At the r2SCAN meta-GGA level, an additional H atom in a-Ta50C25N25 (in one cell, at the highest saddle of the easiest endless path, with nearby atoms Ta 1.74, Ta 1.75, N 1.89, Ta 2.06 Å away) (remark: a learned potential made the glass) shows a Bader charge of H of -0.59 e, a rough partial volume of H of 3.1 Å³ and a largest displacement of a host atom (one of Ta) of 0.09 Å.